Computed values

## (101) face of α-cristobalite (SiO2) bearing 4.9 single silanols (≡Si–OH) per square nanometre, reaction O-H* + SiCl4 + MeNH2 → O-SiCl3* + MeNH2·HCl (first ligand exchange), simulation cell of area 1.63 nm²
HSE06-D3(BJ)//r²SCAN+rVV10 results
remark: r2SCAN+rVV10 missed its lab check on barriers
activation energy Ea measured from the adsorbed state: 0.48 eV
barrier height measured from the separated reactants: -0.92 eV
reverse barrier from the adsorbed products: 1.66 eV
overall activation energy (maximum energy increase from any state to any later state, including desorption): 1.57 eV

## H:Si(100)-2×1 with both atoms of every dimer singly terminated, reaction Si-H* + Ta(NtBu)(NEt2)3 → Si-Ta(NtBu)(NEt2)2* + HNEt2 (ligand exchange on a hydrogen-ended surface), simulation cell of area 1.18 nm²
r²SCAN+rVV10 results
remark: not checked against measurements; crowded by its periodic images
activation energy Ea measured from the adsorbed state: 0.76 eV
barrier height measured from the separated reactants: -0.17 eV
reverse barrier from the adsorbed products: 0.32 eV